DFT results

Within r²SCAN, NTiV in Cmmm is found to have a density ρ of 5.465 g/cm3, a mean distance to the closest neighbouring atom of 2.002 Å, a mean Ti–neighbor distance (3 nearest neighbors) of 2.064 Å and a mean V–neighbor distance (3 nearest neighbors) of 1.987 Å.

Within r²SCAN, AgAl4Co2Cu in C222 is found to have a density ρ of 6.380 g/cm3, a mean distance to the closest neighbouring atom of 2.492 Å, a lattice constant a of 5.076 Å, a b lattice parameter of 7.964 Å, a c lattice constant of 5.115 Å and a mean Cu–neighbor distance (8 nearest neighbors) of 2.552 Å.

Ba3AlGaGeSi in Cc was studied in r²SCAN, where its density ρ equals 4.617 g/cm3, its mean distance to the closest neighbouring atom equals 2.945 Å, its lattice constant a equals 6.692 Å, its b lattice parameter equals 19.86 Å, its c lattice constant equals 6.692 Å and its angle between the a and c axes of the conventional cell equals 99.80 °.

ordered MoIn0.5Ga0.5O4 in C2 was studied in r²SCAN, where its density ρ equals 6.348 g/cm3, its mean distance to the closest neighbouring atom equals 1.913 Å, its lattice constant a equals 6.900 Å, its b lattice parameter equals 11.09 Å, its c lattice constant equals 4.830 Å and its angle between the a and c axes of the conventional cell equals 134.4 °.

Within r²SCAN, NbO10VW2 in C2 is found to have a density ρ of 6.643 g/cm3, a mean distance to the closest neighbouring atom of 1.869 Å, a lattice constant a of 8.392 Å, a b lattice parameter of 6.103 Å, a c lattice constant of 7.353 Å and an angle between the a and c axes of the conventional cell of 116.9 °.

Within r²SCAN, CdMgY2Zn3 in Cm is found to have a density ρ of 5.772 g/cm3, a mean distance to the closest neighbouring atom of 2.764 Å, a lattice constant a of 10.37 Å, a b lattice parameter of 4.537 Å, a c lattice constant of 6.561 Å and an angle between the a and c axes of the conventional cell of 107.8 °.

ordered Ge3Sn0.5Si1.5C3 in Pm was studied in r²SCAN, where its density ρ equals 5.231 g/cm3, its mean distance to the closest neighbouring atom equals 2.009 Å, its lattice constant a equals 5.862 Å, its b lattice parameter equals 6.843 Å, its c lattice constant equals 5.936 Å and its angle between the a and c axes of the conventional cell equals 108.6 °.

ordered BaRuAs0.5P0.5 in Imma was studied in r²SCAN, where its density ρ equals 5.689 g/cm3, its mean distance to the closest neighbouring atom equals 2.675 Å, its lattice constant a equals 5.834 Å, its b lattice parameter equals 5.845 Å, its c lattice constant equals 19.95 Å and its mean P–neighbor distance (4 nearest neighbors) equals 2.325 Å.